DFT results

r2SCAN on PBEsol geometries predicts that randomly distributed substitutional Zr on Al sites in nickel monoaluminide (Pm-3m, no. 221) (defect-to-lattice-site ratio 11.8:100, corresponding to 24% of the aluminum positions) has a Fermi-level DOS per atom of 0.49 states/(eV atom).

DFT (PBEsol) gives randomly distributed substitutional Ru on Al sites in scandium trialuminide (Pm-3m, no. 221) (defect-to-lattice-site ratio 5.8:100, corresponding to 8% of the aluminum positions) a Fermi-level DOS per atom of 0.42 states/(eV atom).

r2SCAN on PBEsol geometries predicts that randomly distributed substitutional Hf on Cu sites in copper (Fm-3m, no. 225) (12.0 defects per 100 lattice sites) has a Fermi-level DOS per atom of 0.38 states/(eV atom).

RPBE on rescaled r2SCAN geometries gives a free-standing 0.67 nm thick (100) film of NbP (I41md) (4 atomic layers, with 2.6 H atoms/nm² adsorbed in an ordered layer on the top face) a density of states at the Fermi energy per conductor atom of 0.633 states/(eV atom).

r2SCAN on PBEsol geometries gives randomly distributed substitutional Sn on Mo sites in molybdenum (Im-3m, no. 229) (3.0 defects per 100 lattice sites) a Fermi-level DOS per atom of 0.52 states/(eV atom).

DFT (PBEsol) predicts that randomly distributed substitutional Zr on Al sites in AlZr3 (Pm-3m, no. 221) (defect-to-lattice-site ratio 5.8:100, corresponding to 23% of the aluminum positions) has a Fermi-level DOS per atom of 1.0 states/(eV atom).

LDA on PBEsol geometries predicts that randomly distributed substitutional Si on La sites in lanthanum disilicide (I4_1/amd, no. 141) (defect-to-lattice-site ratio 6.2:100, corresponding to 19% of the lanthanum positions) (remark: many defects may have changed form on relaxing; not fully relaxed) has a Fermi-level DOS per atom of 0.51 states/(eV atom).

r2SCAN on PBEsol geometries gives randomly distributed O interstitials in cobalt monoaluminide (Pm-3m, no. 221) (6.1 per 100 host sites, ferromagnetic initial configuration) (remark: the interstitials may not be on their most stable site; not fully relaxed; this functional tends to overestimate metals' moments) a Fermi-level DOS per atom of 0.31 states/(eV atom).

PBEsol + non-self-consistent spin-orbit coupling on rescaled r2SCAN geometries predicts that a free-standing [110] NW (diameter 0.44 nm) of Al3Ru2 (I4/mmm, no. 139) (wire stoichiometry Al3Ru2, 5 atoms in the 1D unit cell) (remark: functionals differ widely on its moments; its moments gain little, and may vanish with more k-points) has a Fermi-level DOS per atom of 0.954 states/(eV atom).

r2SCAN on PBEsol geometries predicts that disorder due to antisite defects in Al3Zr4 (P6/mmm, no. 191) (long-range atomic order 0.75, ordered limit 1, random limit 0) has a Fermi-level DOS per atom of 0.68 states/(eV atom) and a per-atom energy increase over the pristine crystal of 0.154 eV atom⁻¹.

PBEsol + non-self-consistent spin-orbit coupling on rescaled r2SCAN geometries predicts that a suspended (110)-oriented film, 1.6 nm in thickness, of ditantalum silicide (I4/mcm, no. 140) (15 atomic layers, Ta termination top and bottom, bulk-truncated d_12(Ta–Si) = 0.75 Å) has a Fermi-level DOS per atom of 0.786 states/(eV atom).

RPBE on rescaled r2SCAN geometries predicts that a suspended (110)-oriented film, 0.99 nm in thickness, of copper dialuminide (I4/mcm, no. 140) (9 atomic layers, Al termination on both faces, as-cut d_12 = 1.35 Å to the subsurface Al layer, ordered Cl overlayer on the top face, coverage 4.9 atoms nm⁻²) has a density of states at the Fermi energy per conductor atom of 0.365 states/(eV atom).